Computed values

[a mean-field microkinetic model on r2SCAN+rVV10//rev-vdW-DF2 (worse than guessing on published processes)] thermal ALD of RuAl on Al/Ru-terminated RuAl(110) from Ru(CO)5, then Al(CH3CH(CH2)CH3)3, doses: 10 Pa for 2 s then 100 Pa for 10 s, with 5 s purges (remark: this model missed its lab check; growth from the precursor alone may be false; the model has no sink for the precursor's carbon, so any that stays limits growth; the slab's lower magnetic state isn't used; unlimited, CVD-like growth from an endless supply of gas, off the film's composition, with solid C favoured): net Al growth per cycle (300 °C) = 7.6 atoms/nm², net Ru growth per cycle (300 °C) = 20 atoms/nm², net Al growth per cycle (400 °C) = 140 atoms/nm², net Ru growth per cycle (400 °C) = 1800 atoms/nm²
[a mean-field microkinetic model on optB88-vdW//rev-vdW-DF2 (worse than guessing on published processes)] thermal ALD of CuAl2 on Al/Cu-terminated θ-CuAl2(101) from Cu(P(CH3)3)Cp, then Al(C2H5)3, doses: 10 Pa for 2 s then 100 Pa for 10 s, with 5 s purges (remark: this model missed its lab check; the precursor already loosens a ligand as it lands; the model has no sink for the precursor's carbon, so any that stays limits growth; saturation is unsure, as dense layers rebuild the surface; self-limited growth, off the film's composition, with solid C favoured): net Al growth per cycle (200 °C) = 0.79 atoms/nm², net Cu growth per cycle (200 °C) = 6.6 atoms/nm²